Computed values

r²SCAN with a full core hole run on underdense amorphous InGaZnO₄ of density 4.75 g/cm³, O atom (neighbours Zn at 1.92 Å (which has 4 O), In at 2.09 Å (4 O), In at 2.45 Å (6 O), In at 2.48 Å (5 O); 2.73 Å from the defect) at an O vacancy (charge +2; the missing O was bonded to 2 In and 1 Zn; nearest metals In at 2.2 Å, Zn at 2.3 Å, In at 2.4 Å, Ga at 3.2 Å and In at 3.5 Å) (remark: such values missed their lab check; a learned potential made the glass; includes a lasting rearrangement of the glass) finished: E_onset(with defect) − E_onset(without defect) for the same atom's O K-edge absorption = -1.16 eV, O K-edge XANES centroid shift (same atom, with defect minus without) = 0.06 eV